| Compound | Space group | Case | Theory | Remark | Result |
|---|---|---|---|---|---|
| KVO3·H2O | Pnma | - | DFT (r2SCAN) | - | crystal density 2.59 g/cm^3; decomposition energy ΔEd (compound minus competing phases) 13 meV/atom; cohesive energy per atom 4.66 eV/atom |
| Bi2Pb2Ca3O12 | P-31c | - | hybrid DFT (HSE06) | - | calculated lowest direct bandgap 2.68 eV |
| La2Rh2Ga | C2/c | (11-1) surface | PET-MAD, on structures that it relaxed and DFT didn't | on (11−1), nearest to Rh | co-adsorption energy of neighbouring N2 fragments from a machine-learning interatomic potential at its own optimised geometries -1.81 eV |
| SnSe grown at 300 °C (anion share 1) with Tl at a doping level of 10^17 cm⁻³ | - | - | r²SCAN | - | log10 of the p-type carrier density in 1/cm³ 19.36; log₁₀(solubility/cm⁻³) 20.35; supersaturation of the dopant -0.574 eV |
| Pt3PrP | P4/nmm | - | DFT (r2SCAN) | - | crystal density 13.79 g/cm^3; decomposition energy ΔEd (compound minus competing phases) -4 meV/atom; D(EF) 0.42 per eV per atom |
| Zn2Ru4K5As6 | I4/mmm | - | r²SCAN+rVV10 | - | crystal density 5.15 g/cm^3; decomposition energy ΔEd (compound minus competing phases) 18 meV/atom; cohesive energy per atom 3.61 eV/atom; D(EF) 0.27 per eV per atom |
| α-NdB3O6 | - | - | hybrid DFT (HSE06) | 4f levels left out | calculated lowest direct bandgap 7.45 eV |
| Cu9K2S6 | Pmm2 | - | DFT (r2SCAN) | - | crystal density 4.54 g/cm^3; cohesive energy per atom 3.68 eV/atom; D(EF) 0.209 per eV per atom |